bare (010) β-Ga₂O₃, surface Ga atom (bonded to 4 O; 0.7 Å below the adsorbate-free surface's top heavy atom) beside intact adsorbed MoF6, coverage 0.73 per nm² by HSE06 ΔSCF on r2SCAN+rVV10 geometries (remark: its lab check passed, but had no case like this; the surface is metastable, as it has a lower form; partly dissociated, with a bond stretched by over 18%; at best metastable, as a reacted form is lower; a bond of the surface opens) => core-level Ga 2p3/2 binding-energy shift (relative to the substrate's own line) 0.50 eV